DFT results

Calculations on the coincidence interface of Si-terminated NiSi2(111) with N-terminated TiN(111) (near-coincidence 7:12 cell, rotated through 10.9°, TiN layer under -2.8% and -2.8% in-plane strain) with r²SCAN (remark: an idealized interface; a lower structure may exist) yield a nearest-neighbour Ni–N distance across the interface of 3.07 Å, a nearest-neighbour Ni–Ti distance across the interface of 3.98 Å, a nearest-neighbour Si–N distance across the interface of 1.75 Å and a nearest-neighbour Si–Ti distance across the interface of 2.71 Å.